We ran GGA-PBEsol on orthorhombic Ta2TiC3(001) in Immm, No. 71 (18.8-Å-thick slab) (remark: doubtful: it includes the strain energy of another functional's geometry) and found that its surface energy is 4.13 J/m2. We ran GGA-PBEsol on orthorhombic ordered Ga0.2Al0.8P(100) in Imm2, No. 44 (3.9-Å-thick slab) and found that its surface energy is 0.79 J/m2. We ran DFT-LDA on hexagonal KCaCO3F(11-20) in P-6m2, No. 187 (10.3-Å-thick slab) (remark: doubtful: it includes the strain energy of another functional's geometry) and found that its surface energy is 0.54 J/m2. We ran r²SCAN on the (11-20) surface of GeC5 in P3m1 (6.9 Å film) and found that its surface energy is 1.28 J/m2. When the (0001) surface of alpha-Zr in P63/mmc (7.8 Å film) is calculated with GGA-PBEsol, the surface energy is 1.77 J/m2. Experimentally, Zr (α (hcp), P63/mmc) has a mean surface energy of 1.9 J/m². When monoclinic Pt3Ge(010) in C2/m, No. 12 (11.7-Å-thick slab) is calculated with GGA-PBE (remark: doubtful: it includes the strain energy of another functional's geometry), the surface energy is 1.61 J/m2. When orthorhombic NbTiO4(010) in Cmmm, No. 65 (13.6-Å-thick slab) is calculated with GGA-PBE, the surface energy is 0.42 J/m2. We ran DFT-LDA on trigonal MnPdTe2(10-10) in P-3m1, No. 164 (7.1-Å-thick slab) (remark: doubtful: it includes the strain energy of another functional's geometry) and found that its surface energy is 0.70 J/m2. We ran r²SCAN on the (110) surface of Si3C in Imm2 (9.7 Å film) and found that its surface energy is 1.58 J/m2. When wurtzite InN(11-20) (3.5-Å-thick slab) is calculated with PET-OMat-S (machine-learned potential), the surface energy is 1.06 J/m2. We ran MACE-MPA-0 (machine-learned potential) on rhombohedral TlBiS2(11-20) in R-3m, No. 166 (4.2-Å-thick slab) and found that its surface energy is 0.18 J/m2. We ran PBE+D3(BJ) on the (10-10) surface of wurtzite AlP in P63mc (10.0 Å film) (remark: doubtful: it includes the strain energy of another functional's geometry) and found that its surface energy is 1.07 J/m2. We ran r²SCAN on half-Heusler MnNiAs(110) (4.0-Å-thick slab) (remark: doubtful: it includes the strain energy of another functional's geometry) and found that its surface energy is 1.35 J/m2. We ran rigid-ion Morse (force field) on the (010) surface of Mg3Zn2O5 in Immm (4.2 Å film) and found that its surface energy is 1.05 J/m2. When cubic K2S(111) in Fm-3m, No. 225 (17.0-Å-thick slab) is calculated with MACE-MPA-0 (machine-learned potential), the surface energy is 0.19 J/m2. We ran GGA-PBEsol on monoclinic CdTaVO6(010) in Cm, No. 8 (7.4-Å-thick slab) and found that its surface energy is 0.78 J/m2. When the (010) surface of InGaAl2N4 in Cm (6.5 Å film) is calculated with r²SCAN, the surface energy is 1.89 J/m2. When orthorhombic TiSe(001) in Pnma, No. 62 (9.3-Å-thick slab) is calculated with r²SCAN (remark: doubtful: it includes the strain energy of another functional's geometry), the surface energy is 1.29 J/m2. When the (010) surface of InGa2Al2As5 in Imm2 (8.1 Å film) is calculated with DFT-LDA, the surface energy is 0.79 J/m2. When trigonal Cu2Al3(10-10) in P-3m1, No. 164 (10.8-Å-thick slab) is calculated with GGA-PBEsol (remark: doubtful: it includes the strain energy of another functional's geometry), the surface energy is 1.61 J/m2. We ran r²SCAN+D4 on the (010) surface of In2GaAlP4 in Cm (10.0 Å film) and found that its surface energy is 0.93 J/m2. We ran r²SCAN on C49 ZrSi2(001) (9.2-Å-thick slab) (remark: doubtful: it includes the strain energy of another functional's geometry) and found that its surface energy is 1.58 J/m2. We ran PW91 on fcc Co(111) (10.0-Å-thick slab) (remark: doubtful: it includes the strain energy of another functional's geometry) and found that its surface energy is 2.06 J/m2. When Co (Fm-3m) is measured, the mean surface energy is 2.282 J/m² (high temperature, near melting point). When oP10-CrB4(010) (8.2-Å-thick slab) is calculated with GGA-PBEsol, the surface energy is 4.49 J/m2. We ran non-SCC DFTB+LJ (tight binding) on wurtzite BN(11-20) (12.7-Å-thick slab) and found that its surface energy is 1.49 J/m2. When hcp Ir(0001) (15.6-Å-thick slab) is calculated with CHGNet 0.3.0 (machine-learned potential), the surface energy is 1.70 J/m2. We ran DFT-LDA on monoclinic Y2Hf2O7(010) in C2/m, No. 12 (4.7-Å-thick slab) (remark: doubtful: it includes the strain energy of another functional's geometry) and found that its surface energy is 1.56 J/m2. We ran PBE+D3(BJ) on rhombohedral ordered Cd0.5Zn0.5S(11-20) in R3m, No. 160 (7.9-Å-thick slab) (remark: doubtful: it includes the strain energy of another functional's geometry) and found that its surface energy is 0.55 J/m2. We ran SevenNet-l3i5 (machine-learned potential) on the (11-20) surface of Y2ScInN4 in R-3m (5.0 Å film) and found that its surface energy is 2.01 J/m2. When tetragonal Pb2SnSe3(100) in I4/mmm, No. 139 (4.3-Å-thick slab) is calculated with DFT-LDA (remark: doubtful: it includes the strain energy of another functional's geometry), the surface energy is 0.32 J/m2. We ran PET-OMat-S (machine-learned potential) on rhombohedral B2NP(11-20) in R3m, No. 160 (8.6-Å-thick slab) and found that its surface energy is 0.38 J/m2. We ran PET-OMAD-S (machine-learned potential) on rhombohedral Hg2AsI(11-20) in R3m, No. 160 (6.7-Å-thick slab) and found that its surface energy is 0.09 J/m2.